First-principles data

r2SCAN with spin-orbit coupling gives AgInTeSe (I2₁2₁2₁) a spin-orbit split-off energy ΔSO (r2SCAN) of 0.449 eV, a VBM spin splitting (r2SCAN) of 13 meV, a linear spin-splitting coefficient at the valence band maximum (r2SCAN) of 0.24 eV Å, a Rashba-like share of the spin pattern at the top of the valence band (r2SCAN meta-GGA) of 0.00 % and a r²SCAN VB-edge uniaxial spin fraction of 99 %.
r²SCAN predicts that Sr₁₅CaY₈Ta₈O₄₈ (I-4) has a cell volume per atom of 14.1 A^3/atom.
HSE06 predicts that Ag₂S₃ (Fdd2) has a theoretical min. direct gap of 1.76 eV.
r²SCAN predicts that Zn₂GaO₂N (100) (Cmc2₁) has an ionization energy of 5.75 eV.